the interface between Cu(111) and MgO(001) (rock salt structure) was studied in r2SCAN+rVV10, where its film–substrate separation equals 2.55 Å. Within r2SCAN+rVV10, the interface between Zn(0001) and SrO-terminated SrTiO₃(001) (cubic perovskite structure) is found to have a film–substrate separation of 2.75 Å. Mg(0001) on Si3N4(10−10) (α-silicon nitride structure) was studied in r2SCAN+rVV10, where its film–substrate separation equals 1.58 Å. Pt(001) on WSi2(001) (molybdenum disilicide structure) was studied in r2SCAN+rVV10, where its film–substrate separation equals 1.63 Å. the interface between Al₃Sc(111) and Nb-terminated NbB₂(0001) (aluminium diboride structure) was studied in r2SCAN+rVV10, where its film–substrate separation equals 2.31 Å. Within r2SCAN+rVV10, the interface between Co(0001) and BP(110) (zinc blende structure) is found to have a film–substrate separation of 1.75 Å. Within r2SCAN+rVV10, Nb(110) on BeAl2O4(101) (olivine structure) is found to have a film–substrate separation of 1.67 Å. Within r2SCAN+rVV10, the interface between Ta(110) and Mg₂SiO₄(100) (olivine structure) is found to have a film–substrate separation of 2.30 Å. CuPd(110) on Ca-ended CaSnO3(010) (orthorhombic perovskite structure) was studied in r2SCAN+rVV10, where its film–substrate separation equals 2.39 Å. Within r2SCAN+rVV10, the interface between Cu(111) and ZnO(112̄0) (wurtzite structure) is found to have a film–substrate separation of 2.05 Å. Within r2SCAN+rVV10, the interface between Ni(001) and Si₃N₄(0001) (α-silicon nitride structure) is found to have a film–substrate separation of 1.19 Å. the interface between TiAl(101) and WO₃(1̄01) (monoclinic tungsten trioxide structure) was studied in r2SCAN+rVV10, where its film–substrate separation equals 1.18 Å. Bi(0001) on ZrO2(110) (polar orthorhombic hafnia structure) was studied in r2SCAN+rVV10, where its film–substrate separation equals 2.35 Å. the interface between Rh(111) and AlF₃(011̄2) (rhombohedral trifluoride structure) was studied in r2SCAN+rVV10, where its film–substrate separation equals 2.15 Å. the interface between Al(001) and Al-terminated Ta₂AlC(0001) (211 MAX structure) was studied in r2SCAN+rVV10, where its film–substrate separation equals 2.19 Å. Within r2SCAN+rVV10, the interface between Au(111) and ZrO2-terminated BaZrO₃(001) (cubic perovskite structure) is found to have a film–substrate separation of 2.60 Å. Within r2SCAN+rVV10, the interface between Pd(111) and SrHfO₃(001) (orthorhombic perovskite structure) is found to have a film–substrate separation of 1.75 Å. Within r2SCAN+rVV10, the interface between Ir(111) and KMgF₃(110) (cubic perovskite structure) is found to have a film–substrate separation of 2.26 Å. the interface between Ru(0001) and Mg-terminated KMgF₃(001) (cubic perovskite structure) was studied in r2SCAN+rVV10, where its film–substrate separation equals 2.50 Å. Within r2SCAN+rVV10, the interface between Cr(110) and NiSi(011) (MnP structure) is found to have a film–substrate separation of 1.89 Å. Within r2SCAN+rVV10, the interface between Ag(001) and Ga₂O₃(112̄0) (corundum structure) is found to have a film–substrate separation of 1.93 Å. the interface between Al(111) and YF₃(111) (β-YF3 structure) was studied in r2SCAN+rVV10, where its film–substrate separation equals 1.85 Å. the interface between NiAl(110) and SnO₂(110) (rutile structure) was studied in r2SCAN+rVV10, where its film–substrate separation equals 1.55 Å. Within r2SCAN+rVV10, the interface between Ta(110) and Pd₂Si(112̄1) (Fe2P structure) is found to have a film–substrate separation of 2.02 Å.